amorphous-phase ZnSnO$_3$, reaction Zn-O + NH3 → Zn-NH2 + H-O of one molecule with one Zn-O bond, at one 1.91 Å bond picked as typical, with the attacked Zn bonded to 4 O, and the leaving O to 2 Zn and 1 Sn at angles of 103° and 117° to the bond, in the product by r²SCAN+rVV10 (remark: a learned potential made the glass; other bonds change too) => Zn–O distance for the scissile bond (attacked to departing atom) 3.41 angstrom, Zn–N distance (attacked atom to the molecule's N) 1.95 angstrom, distance of the transferred hydrogen atom from the molecule's nitrogen atom 2.23 angstrom, d(O_leaving–H_transferred) 0.97 angstrom